DFT results

Within r²SCAN, ordered Ba₀.₂₅Sr₀.₇₅NbO₃ (No. 123) is found to have an occupation n_5p per Ba atom of 5.9, a centroid of the occupied Ba 5p PDOS (E_F = 0) of -14.22 eV, an occupation n_4d per Nb atom of 3.0, a centroid of the occupied Nb 4d PDOS (E_F = 0) of -5.47 eV, an occupation n_2p per O atom of 5.0 and a centroid of the occupied O 2p PDOS (E_F = 0) of -6.05 eV. Sc₃AsTe₃ (No. 176) was studied in r2SCAN+rVV10, where its occupation n_5s per Te atom equals 1.8, its centroid of the occupied Te 5s PDOS (E_F = 0) equals -11.10 eV, its occupation n_5p per Te atom equals 4.6 and its centroid of the occupied Te 5p PDOS (E_F = 0) equals -2.65 eV. Ba₃Cu₂Zn₂Sb₄ (No. 164) was studied in r2SCAN+rVV10, where its occupation n_5s per Sb atom equals 1.8, its centroid of the occupied Sb 5s PDOS (E_F = 0) equals -9.55 eV, its occupation n_5p per Sb atom equals 4.7 and its centroid of the occupied Sb 5p PDOS (E_F = 0) equals -2.62 eV. C11H15ClN2O2 (P21/m) was studied in r2SCAN+rVV10, where its occupation n_2p per C atom equals 2.8, its occupied C 2p band centre relative to the VBM equals -5.19 eV, its occupation n_1s per H atom equals 0.6, its occupied H 1s band centre relative to the VBM equals -5.34 eV, its occupation n_2p per O atom equals 4.4 and its occupied O 2p band centre relative to the VBM equals -3.90 eV. Within r²SCAN, MoCoAs (No. 62) is found to have an occupation n_4p per As atom of 3.6 and a centroid of the occupied As 4p PDOS (E_F = 0) of -5.67 eV. Within r2SCAN+rVV10, FrIn3I8 (P-3m1) is found to have an occupation n_5s per In atom of 1.3, an occupied In 5s band centre relative to the VBM of -4.27 eV, an occupation n_5p per In atom of 1.4, an occupation n_5p per I atom of 5.3 and an occupied I 5p band centre relative to the VBM of -1.39 eV. Within r²SCAN, BaNiSn₃ (No. 107) is found to have an occupation n_5p per Ba atom of 6.0, a centroid of the occupied Ba 5p PDOS (E_F = 0) of -13.78 eV, an occupation n_3d per Ni atom of 9.0, a centroid of the occupied Ni 3d PDOS (E_F = 0) of -1.80 eV, an occupation n_5s per Sn atom of 1.6 and a centroid of the occupied Sn 5s PDOS (E_F = 0) of -7.21 eV. NaTl₂In₃Br₆ (No. 12) was studied in r2SCAN+rVV10, where its occupation n_4p per Br atom equals 5.4 and its occupied Br 4p band centre relative to the VBM equals -2.47 eV. C₃H₆ClN₃ (No. 14) was studied in r2SCAN+rVV10, where its occupation n_3p per Cl atom equals 5.7 and its occupied Cl 3p band centre relative to the VBM equals -0.50 eV. LaRh₃Sb (No. 63) was studied in r²SCAN, where its occupation n_5s per Sb atom equals 1.4, its centroid of the occupied Sb 5s PDOS (E_F = 0) equals -10.56 eV, its occupation n_5p per Sb atom equals 3.1 and its centroid of the occupied Sb 5p PDOS (E_F = 0) equals -4.42 eV. Within r2SCAN+U+rVV10, K₃AgCu₂Br₈ (No. 164) is found to have an occupation n_4p per Br atom of 5.6 and a centroid of the occupied Br 4p PDOS (E_F = 0) of -2.20 eV. Pd3BiSb (C2/m) was studied in r²SCAN, where its occupation n_5s per Sb atom equals 1.6, its centroid of the occupied Sb 5s PDOS (E_F = 0) equals -10.02 eV, its occupation n_5p per Sb atom equals 3.2 and its centroid of the occupied Sb 5p PDOS (E_F = 0) equals -4.14 eV.